Formula, Symmetry, Functional, Remark, Result, lab value
BaFe2Al9, #191, r²SCAN, -, maximum on-site magnetic moment 1.19 μ_B; J_s 0.00 T; absolute DOS spin polarization at E_F 0.00 %; energy advantage of parallel spin alignment over the best alternative arrangement -27 meV per magnetic atom, -
CrZn15Ge16P32, #82, HSE06, the magnetic order is undecided, maximum on-site magnetic moment 3.29 μ_B; J_s 0.04 T, -
BaFeF4, #36, r²SCAN+U, -, maximum on-site magnetic moment 3.42 μ_B; J_s 0.00 T; energy advantage of parallel spin alignment over the best alternative arrangement -19 meV per magnetic atom, ordered moment = 4.2 μB (for Fe)
HfNi3Ge2, #12, r²SCAN, the magnetic order is undecided, maximum on-site magnetic moment 0.22 μ_B; J_s 0.00 T; absolute DOS spin polarization at E_F 0.00 %; energy advantage of parallel spin alignment over the best alternative arrangement -2 meV per magnetic atom, -